Q: What does rev-vdW-DF2 give for AA-stacked bilayer MoS₂ (parallel, AbA AbA) (compressed along the stacking direction at 2 GPa, stacking written bottom first, anions in caps) (remark: not checked against measurements; sensitive to the choice of valence shells)?
A: The energy (enthalpy) difference with respect to the AbA BcB configuration is 135.85 meV per unit cell and the vertical separation between the closest atomic planes of neighboring layers is 3.411 Å.

Q: What does r2SCAN+rVV10 give for a parallel bilayer of WSe2 in AbA AbA stacking (under a vertical pressure of 2 GPa, sites lettered from the bottom, anions in capitals) (remark: not checked against measurements)?
A: The energy (enthalpy) difference with respect to the AbA BcB configuration is 135.98 meV per unit cell and the vertical separation between the closest atomic planes of neighboring layers is 3.611 Å.